Computed values

LDA predicts that MoW2GeSi5 (Cm) has a density of states within about 0.2 eV of the Fermi level of 0.106 states/eV per atom.
LDA gives ThCr2Si2-type BaCo2As2 a density of states within about 0.2 eV of the Fermi level of 0.979 states/eV per atom and a largest spin moment on one atom of 0.000 μB.